{"formula": "Cs3GeSb3", "sg": "Cm", "case": "on the lattice of Cs3PbSb3", "xc": "LDA", "computed band gap [eV]": 0.00}
{"formula": "Ta2GaC MAX phase", "case": "+2.25% uniaxial strain along [1-100]", "xc": "r2SCAN", "mean atomic volume [Å³ per atom]": 14.3}